Computed values

[DFT-r2SCAN] Hf2B2O7 (P-1), interstitial H: interstitial hydrogen binding energy = -2.13 eV, relaxation volume of one H interstitial = 3.5 Å3, Δμ_tot of the cell upon incorporation of a single H atom = 1 μB
[DFT-r2SCAN] GdIr2Si2 (I4/mmm), interstitial H: interstitial hydrogen binding energy = -0.65 eV, relaxation volume of one H interstitial = 2.4 Å3, Δμ_tot of the cell upon incorporation of a single H atom = 0.03 μB
[DFT-r2SCAN] tetragonal Ti7Al13 (P4/mmm), H_i: interstitial hydrogen binding energy = 0.95 eV, relaxation volume of one H interstitial = 0.2 Å3, Δμ_tot of the cell upon incorporation of a single H atom = 0.07 μB
[DFT-r2SCAN] ZrTiN2 (R-3m), interstitial H: interstitial hydrogen binding energy = -1.69 eV, relaxation volume of one H interstitial = 2.8 Å3, Δμ_tot of the cell upon incorporation of a single H atom = 0.00 μB
[DFT-r2SCAN] NiGaSi (F-43m), interstitial H (remark: in a cell of 12 atoms, sensitive to the k-mesh): interstitial hydrogen binding energy = -0.98 eV
[DFT-r2SCAN] tetragonal PdIn3 (I-4), H_i: interstitial hydrogen binding energy = -0.55 eV, relaxation volume of one H interstitial = 6.9 Å3, Δμ_tot of the cell upon incorporation of a single H atom = 0.00 μB
[DFT-r2SCAN] PmCrO3 (Pnma), interstitial H (remark: 4f moments left out): interstitial hydrogen binding energy = -2.56 eV, relaxation volume of one H interstitial = 8.7 Å3, Δμ_tot of the cell upon incorporation of a single H atom = 1 μB
[DFT-r2SCAN] orthorhombic LiCuMg2Te3 (Cmcm), H_i: interstitial hydrogen binding energy = -0.74 eV, relaxation volume of one H interstitial = -1.9 Å3, Δμ_tot of the cell upon incorporation of a single H atom = 1 μB